When Pt substituting for W in SrWO4 in C2/c (1 in 4) is calculated with TASK, the computed maximum gap around the Fermi energy is 1.288 eV and the computed highest occupied to lowest unoccupied eigenvalue gap is 0.339 eV. We ran r2SCAN on an Ir_Si center in chalcopyrite MgSiP2 in I-42d (1 in every 10 substituted) and found that its substitutional energy is 1.7 eV. When ordered Ga0.2Al0.8As0.4Sb0.6 in I-4m2 is calculated with HISS, the computed VBM–CBM gap is 1.8 eV. We ran BEEF-vdW on epsilon-Fe2N-type W2C (11-20) (10.4-Å-thick slab) and found that its electron work function is 4.1 eV. As measured, W2C (phase not stated) has a work function of 4.58 eV (Richardson value, A = 190 A/cm2K2, thermionic emission). We ran HSE06 on a Co_Rh center in C15 LaRh2 in Fd-3m (1 in every 16 substituted) and found that its density of electronic states g(E) within roughly 0.4 eV on either side of the Fermi level is 0.428 states/eV per atom. We ran HSE06 on a Cl_F center in CsReF6 in R-3 (1 in every 18 substituted) (remark: doubtful) and found that its computed maximum gap around the Fermi energy is 1.775 eV, its computed highest occupied to lowest unoccupied eigenvalue gap is 1.775 eV, its net spin magnetic moment per cell is 2 Bohr magnetons and its largest local magnetic moment (spin contribution) is 1.724 Bohr magnetons. When a neutral Fe interstitial in Na2FeSe2 in Ibam (30-atom cell, from the pure elements) is calculated with LDA (remark: not the ground state; doubtful: it includes the strain energy of another functional's geometry), the defect formation energy is 2.4 eV. We ran PBEsol+DMFT on CrMnRh6 in P-6m2 and found that its largest screened d-shell local moment in the paramagnetic phase is 3.392 Bohr magnetons and its highest instantaneous on-site magnetic moment of the d electrons is 3.631 Bohr magnetons.